{"formula": "orthorhombic V₂O₅", "sg": "#59", "case": "+3% (100) biaxial strain", "xc": "DFT-r2SCAN", "energy relative to the unstrained cell [meV/atom]": 7.078, "mean in-plane stress, positive in tension [GPa]": 2.687}